First-principles data

| Compound | Case | Method | Remark | Result |
|---|---|---|---|---|
| adsorbate-free Cu(111) | P atom (bonded to 3 C, and to Cu of the surface) of intact adsorbed PMe3, coverage 1.14 per nm² | RPBE ΔSCF on r2SCAN+rVV10 geometries | not checked against measurements | core-level P 2p3/2 binding-energy shift (relative to P bonded to 3 C in gaseous PMe3, after adding the adsorbate-free surface's work function) -0.28 eV |
| Ru(0001), with a full layer of H in fcc hollows | P atom (bonded to 3 H, and to Ru of the surface) of intact adsorbed PH3, coverage 0.99 per nm² | r2SCAN ΔSCF on r2SCAN+rVV10 geometries | not checked against measurements | P 2p3/2 BE shift from P with 3 bonded H neighbors in PH3 vapor (WF of the adsorbate-free surface added) -0.93 eV; initial-state component of the P 2p3/2 XPS chemical shift with respect to P coordinated by 3 H in gaseous PH3, after addition of the adsorbate-free substrate's work function 2.30 eV; core-hole screening part of ΔEB(P 2p3/2) relative to P coordinated by 3 H in PH3(g), with the adsorbate-free work function Φ added -3.23 eV |
| bare Si(100) in the p(2×2) buckled-dimer reconstruction | P atom (bonded to 2 Si of the surface) of reacted PCl3 (split into P (on Si) and 3 × Cl (on Si)), coverage 0.85 per nm² | PBEsol ΔSCF on r2SCAN+rVV10 geometries | not checked against measurements; other products may be lower | ΔEB(P 2p3/2) relative to P bound to 3 Cl in PCl3(g) -6.54 eV |
| bare Mo(110) | P atom (bonded to 4 Mo of the surface) of reacted PH3 (split into P (on Mo) and 3 × H (on Mo)), coverage 0.89 per nm² | r2SCAN ΔSCF on r2SCAN+rVV10 geometries | not checked against measurements; other products may be lower | P 2p3/2 BE shift from P with 3 bonded H neighbors in PH3 vapor (WF of the adsorbate-free surface added) -4.43 eV; initial-state component of the P 2p3/2 XPS chemical shift with respect to P coordinated by 3 H in gaseous PH3, after addition of the adsorbate-free substrate's work function 0.08 eV; core-hole screening part of ΔEB(P 2p3/2) relative to P coordinated by 3 H in PH3(g), with the adsorbate-free work function Φ added -4.51 eV |
| bare Ir(111) | P atom (in ClP; bonded to Cl, and to 3 Ir of the surface) of reacted PCl3 (split into ClP (on Ir) and 2 × Cl (on Ir)), coverage 0.98 per nm² | RPBE ΔSCF on r2SCAN+rVV10 geometries | not checked against measurements; other products may be lower | P 2p3/2 BE shift from P with 3 bonded Cl neighbors in PCl3 vapor (WF of the adsorbate-free surface added) -4.20 eV |
| clean (110) surface of RuAl | P atom (bonded to 2 Ru and 2 Al of the surface) of reacted PCl3 (split into P (on Al and Ru) and 3 × Cl (on Al and Ru)), coverage 1.00 per nm² | RPBE ΔSCF on r2SCAN+rVV10 geometries | not checked against measurements; other products may be lower | P 2p3/2 BE shift from P with 3 bonded Cl neighbors in PCl3 vapor (WF of the adsorbate-free surface added) -6.45 eV |
| bare NiAl(110) | P atom (bonded to 3 Cl, and to Ni of the surface) of intact adsorbed PCl3, coverage 1.08 per nm² | RPBE ΔSCF on r2SCAN+rVV10 geometries | not checked against measurements; at best metastable, as a reacted form is lower | P 2p3/2 BE shift from P with 3 bonded Cl neighbors in PCl3 vapor (WF of the adsorbate-free surface added) -2.99 eV |
| α-cristobalite SiO2 (101) with silanol number αOH = 4.9 nm⁻² (single silanols) | P atom (in a molecule with no bond to the surface; bonded to 3 O and C) of intact adsorbed BuPO3H2, coverage 0.61 per nm² | r2SCAN ΔSCF on r2SCAN+rVV10 geometries | not checked against measurements | core-level P 2p3/2 binding-energy shift (relative to P bonded to 3 O and C in gaseous BuPO3H2) -0.01 eV; initial-state part of the P 2p3/2 shift (relative to P bonded to 3 O and C in gaseous BuPO3H2) 0.78 eV; final-state (screening) part of the P 2p3/2 shift (relative to P bonded to 3 O and C in gaseous BuPO3H2) -0.79 eV |
| distorted, bare (100) slab of cubic TaN | P atom (bonded to 3 H, and to Ta of the surface) of intact adsorbed PH3, coverage 0.65 per nm² | PBEsol ΔSCF on r2SCAN+rVV10 geometries | not checked against measurements; the thin slab distorts; the surface is metastable, as it has a lower form; the slab is probably too thin, so it may be 0.4 eV off | P 2p3/2 BE shift from P with 3 bonded H neighbors in PH3 vapor (WF of the adsorbate-free surface added) -1.86 eV |
| adsorbate-free Rh(111) | P atom (in HP; bonded to H, and to 3 Rh of the surface) of reacted PH3 (split into HP (on Rh) and 2 × H (on Rh)), coverage 1.01 per nm² | PBEsol ΔSCF on r2SCAN+rVV10 geometries | not checked against measurements; other products may be lower | P 2p3/2 BE shift from P with 3 bonded H neighbors in PH3 vapor (WF of the adsorbate-free surface added) -2.34 eV |
| HfO2(-111) (monoclinic, hydroxylated, 2.3 terminal OH nm⁻² + 2.3 bridging OH nm⁻²) | P atom (bonded to 3 H, and to Hf of the surface) of intact adsorbed PH3, coverage 0.76 per nm² | PBEsol ΔSCF on r2SCAN+rVV10 geometries | not checked against measurements | ΔEB(P 2p3/2) relative to P bound to 3 H in PH3(g) -0.75 eV |
| hydroxylated α-Al2O3(0001) surface with 15.3 bridging OH groups per nm² | P atom (in F4P; bonded to 4 F, and to O of the surface) of reacted PF5 (split into F4HOP (with OH from the slab, with no bond to the surface) and F (on Al)), coverage 0.73 per nm² | HSE06 ΔSCF on r2SCAN+rVV10 geometries | not checked against measurements; other products may be lower | ΔEB(P 2p3/2) relative to P bound to 5 F in PF5(g) -3.24 eV |